Simulation summary

compound, symmetry, case, method, remark, result
tetragonal TaNb₂Mo₃, P4/mmm, -, DFT-r2SCAN, -, plasma energy 7.9 eV; root mean square Fermi speed 0.85 ×10⁶ m/s; states of both spins at Fermi level 0.55 per eV per atom; electron phonon coupling lambda 0.28; transport electron phonon coupling 0.28; phonon energy below which half of the transport coupling lies 24 meV
monoclinic Ag₄CdGe₂S₇, Cc, -, DFT-r2SCAN, without LO-TO splitting, highest zone-center phonon frequency 415 cm⁻¹
tetragonal Mg₂TiO₄, P4₁22, "Mg(2p) photoemission peak, reference: magnesium, in space group 194", DFT-r2SCAN, -, binding energy from the valence band top 47.33 eV; binding energy shift -2.17 eV; initial state part of the shift -4.31 eV; screening part of the shift 2.14 eV
monoclinic MnAuO₃, P2₁/m, evaluated at temperature T = 600 K, r²SCAN+U, -, lattice thermal conductivity (a) 6.8 W/(m K); lattice thermal conductivity (b) 16 W/(m K); lattice thermal conductivity (c) 9.5 W/(m K)
tetragonal CrHfNbO₆, P4₂nm, -, r²SCAN+U and HSE06, -, highest polar longitudinal frequency 794 cm-1
monoclinic HgCdO₂, C2/m, -, r²SCAN+SOC, "The undoped crystal's own electrons and holes change the coefficient by 10 μV/K or more up to 10¹⁸ per cm³ at 900 K, and the second set's often at heavier doping and lower temperature too. Those values hang on the gap, and on giving electrons and holes the same relaxation time. r2SCAN usually makes a gap too narrow. HSE06 gives these bands a gap of 1.97 eV", undoped conductivity over relaxation time (600 K) 0.00070 ×10¹⁸ per Ω m s; undoped conductivity over relaxation time (900 K) 0.033 ×10¹⁸ per Ω m s
monoclinic LiTlHPO₃, C2, -, r²SCAN+rVV10, -, mean on site force constant (Li) 86 N/m; mean on site force constant (Tl) 41 N/m; mean on site force constant (H) 144 N/m; mean on site force constant (P) 955 N/m; mean on site force constant (O) 319 N/m
monoclinic CuPS₃, C2/m, -, DFT-r2SCAN, without LO-TO splitting, highest zone-center phonon frequency 571 cm⁻¹